PBEsol gives InI(010) in Cmcm (12.5 Å film) an average nearest-neighbor distance of 3.191 Å, a z_max − z_min of the slab's atomic positions of 9.876 Å and a minimum atomic pair distance r_min of 3.168 Å.